{"formula": "WMoS3Se", "case": "nanosheet", "xc": "PBE", "remark": "doubtful", "ionization potential (IP) [eV]": 5.88}
{"formula": "HfSn2SSe5", "sg": "No. 8", "case": "nanosheet, 1 ML", "xc": "HSE06@PBE", "remark": "doubtful", "EA [eV]": 5.34}